First-principles data

r2SCAN meta-GGA run on K3GdF6 [P21/c] (remark: the magnetic order is undecided) finished: maximum on-site magnetic moment = 6.84 μ_B, saturation magnetization = 0.43 T
r2SCAN meta-GGA run on orthorhombic Ca4Cu3Si [Pmm2, no. 25] finished: E_f = -0.23 eV/atom
r2SCAN meta-GGA run on rhombohedral Sc2MgO [R-3m, no. 166] finished: magnetization M = 0.00 μB per atom
r²SCAN+U run on anatase TiO2 [I41/amd] finished: B0 = 198 GPa; vs lab value: bulk modulus = 179 GPa (anatase)
GGA-PBEsol run on Mo3Al2Si4 [C2] finished: density = 6.08 g cm⁻³, energy above the convex hull of competing phases = 0 meV per atom, density of states at the Fermi level = 0.56 per eV per atom
RPA, on RPBE's structures run on trigonal Mg2Rh3In [P-3m1, no. 164], (11-20) surface, sites: 2 finished: RPA adsorption energy of CO = -1.78 eV
r²SCAN+rVV10 run on tetragonal Sr8P5F [I-4, no. 82], (100) surface finished: surface energy σ = 0.88 J m⁻²
r2SCAN meta-GGA run on tetragonal ZrMn4Al8 [I4/mmm, no. 139] finished: mean E_vac for a set of vacancies = 1.82 eV